MnPdF$_6$ (space group R$\bar{3}$, no. 148) by r2SCAN+rVV10 → density 4.85 g/cm³, energy above competing phases -62 meV/atom, cohesive energy 3.90 eV/atom
In(SH)S (space group Pmn2$_1$, no. 31) by r2SCAN+rVV10 → density 4.12 g/cm³, energy above competing phases 7 meV/atom, cohesive energy 3.33 eV/atom
zinc-blende CdSe (space group F-43m) by r2SCAN+rVV10 → density 5.60 g/cm³, cohesive energy 2.74 eV/atom [experiment: density = 5.655 g/cm³ (zincblende, 300 K); CdSe (P63mc): cohesive energy = 484 kJ/mol (heats of formation)]
HfZrRu$_2$H$_6$ (space group Amm2, no. 38) by r²SCAN → density 9.10 g/cm³, energy above competing phases 0 meV/atom, cohesive energy 4.30 eV/atom, states at Fermi level 0.21 per eV per atom
TiSi$_2$O$_6$ (space group C2/c, no. 15) by r²SCAN → density 3.17 g/cm³, energy above competing phases 23 meV/atom, cohesive energy 6.53 eV/atom
TiNb$_7$ (space group I4/mmm, no. 139) by GGA-PBEsol → density 8.34 g/cm³, energy above competing phases 18 meV/atom, states at Fermi level 1.63 per eV per atom
Cu$_4$ZrTe$_4$ (space group I$\bar{4}$2m, no. 121) by optB86b-vdW → density 6.39 g/cm³, energy above competing phases 59 meV/atom
Tl$_3$NbO$_4$ (space group Imm2, no. 44) by r²SCAN → density 7.46 g/cm³, energy above competing phases -16 meV/atom, cohesive energy 4.72 eV/atom
Pt6ZnSb (space group Fm-3m) by GGA-PBEsol → density 18.29 g/cm³, energy above competing phases 23 meV/atom, states at Fermi level 0.61 per eV per atom
La$_4$InTe$_3$ (space group I4/mmm, no. 139) by r2SCAN+rVV10 → density 6.40 g/cm³, energy above competing phases -9 meV/atom, cohesive energy 4.94 eV/atom, states at Fermi level 0.37 per eV per atom
Cu$_2$BeSnTe$_4$ (space group I$\bar{4}$2m, no. 121) by r2SCAN+rVV10 → density 5.97 g/cm³, energy above competing phases 24 meV/atom, cohesive energy 3.42 eV/atom
WNi$_3$ (space group Pmmn, no. 59) by r2SCAN+rVV10 → density 13.03 g/cm³, energy above competing phases -12 meV/atom, cohesive energy 5.85 eV/atom, states at Fermi level 0.63 per eV per atom